First-principles data

Task: estimate the ωB97M-V//r²SCAN+rVV10 result for the reaction Hf* + 4 Cl* + 2 H(Me2amd)(g) → Hf vacancy + HfCl2(Me2amd)2(g) + 2 HCl(g) (Me2amd = N,N'-dimethylacetamidinate) at a top Hf atom (originally bonded to 4 O and 3 Cl) on Cl-terminated (-111) surface of monoclinic HfO2 with 9.2 Cl atoms per nm² (1.31 nm² cell) (remark: r2SCAN+rVV10 missed its lab check on which materials etch; includes the strain of a crowded layer; may include a rearrangement of the surface).
Answer: overall reaction energy per atom removed 1.71 eV